First-principles data

We ran optB88-vdW on BeHg3TeS3 in R3m and found that its E_mix (ref. BeHg3Te4 and BeHg3S4, both P-43m) is 12.34 meV per atom.